Calculated properties

CH3CH(CH3)O(ads) on Si-terminated TiSi2(111), C54 phase
functional: rev-vdW-DF2
minimum bond length from adsorbed-species oxygen to surface silicon: 1.71 Å
minimum bond length from adsorbed-species oxygen to surface titanium: 2.23 Å
largest C-C bond length inside the adsorbate: 1.52 Å
intra-adsorbate C–O bond length: 1.48 Å

OH adsorbed on Si-terminated CoSi2(111)
functional: rev-vdW-DF2
minimum bond length from adsorbed-species oxygen to surface silicon: 1.67 Å
intra-adsorbate O–H bond length: 0.97 Å

NO adsorbed on bare NiSi(010), in the setting Pnma, whose b is the shortest axis, coverage 0.89 per nm², intact
functional: rev-vdW-DF2
remark: the thin slab distorts; the surface is metastable, as it has a lower form; at best metastable, as a reacted form is lower in r2SCAN+rVV10
min. d(O–Si), adsorbate O to surface Si: 1.71 Å